We ran r2SCAN on CoVB [P-62m, #189] and found that its magnetic moment on the vanadium atom is 0.47 μB and its magnetic moment on the cobalt atom is 1.13 μB. When Cr2MnNiO6 [R3, #146] is calculated with r²SCAN+U, the magnetic moment on the nickel atom is -1.64 μB and the magnetic moment on the manganese atom is 2.74 μB.